With SevenNet-0 (machine-learned potential), we obtain for Be3ZnO4 (Amm2) a formation energy of -2.35 eV/atom.
With PBEsol+D3, we obtain for ordered Sb2S0.5Te2.5 (Pm) a formation energy of -0.16 eV/atom.
With DFT (PBEsol), we obtain for LiHg5O3F5 (R3m) a formation energy of -1.06 eV/atom.
With r2SCAN meta-GGA, we obtain for Cd2CrMoO8 (I-4m2) (remark: doubtful) a formation energy of -1.75 eV/atom.